Calculated properties

TiTaB4 (I-4m2) / r²SCAN / nearest neighbours (B–B): 1.74 Å / nearest neighbours (Ti–B): 2.36 Å / nearest neighbours (Ta–B): 2.38 Å
PbBiPuO6 (P-31c) / r²SCAN+U / largest spin moment within a sphere: 1.32 μB
CaLaPd2Ga2 (P-3m1) / r²SCAN / bulk modulus: 65 GPa
ZrZnAl4 (Cmmm) / r²SCAN / absorption of a small sphere in water (400 to 700 nm): 7.9 μm²/μm³ / absorption of a small sphere in water (700 to 1350 nm): 3.0 μm²/μm³
CuSbSe3 (Cmc21) / r²SCAN+rVV10 / resistivity times mean free path along worst axis: 54.7 ×10⁻¹⁶ Ω m²
Co2CrIn (Fm-3m) / r²SCAN / states at the Fermi level: 0.82 per eV per atom
Hf2CTe (P63/mmc) / r²SCAN / mean Bader basin volume (Hf): 13.3 Å³ / mean Bader basin volume (C): 15.3 Å³ / mean Bader basin volume (Te): 28.2 Å³
SrCu5Si2 (Immm) / r²SCAN / volume: 15.6 Å³/atom
K3Mg2Cl6F (I4/mmm) / r²SCAN+rVV10 / mean Bader basin volume (K): 21.3 Å³ / mean Bader basin volume (Mg): 5.2 Å³ / mean Bader basin volume (Cl): 32.2 Å³ / mean Bader basin volume (F): 15.8 Å³
V6FeCo (Pm-3) / r²SCAN / log moment slope with log volume: 6.78 / hydrostatic bulk modulus: 204 GPa
C22H12MnO8 (P-1) / r²SCAN+rVV10 / largest spin moment within a sphere: 4.21 μB
Li2TcI6 (R-3) / r²SCAN+rVV10 / field gradient Vzz (Li): 0.00 ×10²¹ V/m² / field gradient Vzz (Tc): -0.28 ×10²¹ V/m² / field gradient's asymmetry (Tc): 0.62 / quadrupole coupling size (Tc): 0.883 MHz / highest NQR line (Tc): 0.142 MHz / field gradient Vzz (I): 45.4 ×10²¹ V/m²
YbIF (P-62m) / r²SCAN+rVV10 / field gradient Vzz (I): -24.1 ×10²¹ V/m² / field gradient's asymmetry (I): 0.44 / quadrupole coupling size (I): 400 MHz / highest NQR line (I): 116 MHz / field gradient Vzz (F): 2.44 ×10²¹ V/m² / field gradient's asymmetry (F): 0.60
Ra2ScIrO6 (Fm-3m) / r²SCAN / interband ε2 (3 eV): 1.4 / interband ε2 (5 eV): 2.5
LuNi2Si2 (I4/mmm) / r²SCAN / reflectance (450 nm): 37 % / reflectance (550 nm): 42 % / reflectance (633 nm): 51 % / reflectance (650 nm): 54 %
C18H12N4O4 (P-1) / r²SCAN+rVV10 / calculated band gap: 3.27 eV